Calculated properties

Within r²SCAN+rVV10, neutral V_S in rhombohedral CdGa4As4S (R3m) is found to have a change of the net moment by a vacancy of 0.00 μB. monoclinic InNbO4 (C2/m) was studied in HSE06, where its calculated least direct gap equals 5.46 eV, its density equals 5.31 g/cm³ and its energy above competing phases equals 21 meV/atom. Neutral Vac_Ir in tetragonal VIr2 (P4/mmm) was studied in r2SCAN, where its change of the net moment by a vacancy equals 0.00 μB. zinc-blende InN was studied in r2SCAN, where its density equals 6.85 g/cm³, its energy above competing phases equals 13 meV/atom and its cohesive energy equals 3.68 eV/atom. Experimentally, it has a density of 6.97 g/cm³ (cubic, X-ray). Experimentally, InN (P63mc) has a cohesive energy of 3.86 eV per atom (heats of formation). monoclinic ZnAl2Se2S2(10-1) (C2) was studied in r²SCAN+rVV10, where its surface energy equals 0.77 J/m². orthorhombic Ba3In3Al2(010) (Cmcm) was studied in RPBE, where its adsorption energy of N by RPBE equals 0.10 eV. The (221) surface of Sr3Sn5 (Cmcm) was studied in r2SCAN (remark: perhaps lowered by a distortion), where its surface energy equals 0.52 J/m². Within r2SCAN, orthorhombic MnFe2Sn3 (Cmmm) is found to have a largest atomic moment of 3.27 μB, a magnetisation of 0.79 T, a size of the spin polarisation at Fermi level of 14 % and a lead of parallel spins over the best other order of 9 meV per magnetic atom. Within r²SCAN+rVV10, orthorhombic CsZnInSe3 (Cmcm) is found to have a formation energy of -1.00 eV per atom. Within r2SCAN, tetragonal Pt5SnSi(001) (P4/mmm) is found to have a surface energy of 1.68 J/m². Within DD-RSH-CAM with spin-orbit coupling, orthorhombic Bi2SiO5 (Cmc21) is found to have a calculated band gap of 4.67 eV. Within r2SCAN, EuGe2-type CaSi2 is found to have a bulk modulus of 65 GPa. Within r2SCAN, orthorhombic Sr2ZrO4(111) (Pbam) is found to have a surface energy of 0.88 J/m². Within r2SCAN, tetragonal SrPd4Bi2 (P42/mnm) is found to have a shear modulus of 26 GPa and a Young's modulus of 71 GPa. magnetite (Fe3O4) was studied in r2SCAN, where its net magnetic moment equals 0.57 μB per atom. Experimentally, it has a saturation moment per atom of 0.586 μB (inverse spinel, low temperature). Within the study of doping limits (r²SCAN, against HSE06's band edges), orthorhombic InGa2N3 (Cmc21) is found to have a n-type doping limit below the conduction-band bottom of -1.40 eV, a p-type doping limit above the valence-band top of 0.11 eV and a lower doping limit of -1.40 eV.